Compound & Space group & Case & Theory & Remark & Result & observed \\
\hline
LaPtAuSn$_{2}$ & No. 11 & (101) surface & r²SCAN & - & surface energy 1.0 J/m² & - \\
Ti4Ta7WRe3Al & Fm-3m & (110) surface & PBEsol & - & surface energy 2.6 J/m² & - \\
MgBeSe2 & I-42d & - & a search for surface states (r²SCAN+rVV10) & may differ on a face or cut of like energy & calculated total in-gap energy width of surface states 0.00 eV; calculated in-gap extent of occupied surface states above the bulk VBM 0.00 eV; calculated extent of unoccupied surface states into the band gap 0.00 eV & - \\
CsIrPtSiAs & No. 44 & - & PBEsol & - & K$_{0}$ 55 GPa & - \\
2H-tin(IV) sulfide & - & - & r²SCAN+rVV10 & - & K$_{0}$ 36 GPa & bulk modulus = 27.9 GPa \\
copper selenophosphate & No. 121 & (112) surface & r²SCAN+rVV10 & may be polar & surface energy 0.5 J/m² & - \\
Ga$_{4}$Sb$_{2}$O$_{9}$ & No. 55 & carriers: electrons & HSE06 & - & smallest vertical energy difference, up to 5 eV, between the electron band and the next band near the conduction band edge in HSE06 0.84 eV & - \\
W$_{4}$Ni$_{2}$Rh$_{3}$Ir$_{7}$ & No. 115 & - & r²SCAN & - & ρ 18.56 g/cm^3; E$_{compound}$ − E$_{competing}$ phases 83 meV/atom; energy of cohesion 6.95 eV atom⁻¹; electronic density of states at the Fermi level N(E$_{F}$) 0.89 per eV per atom & - \\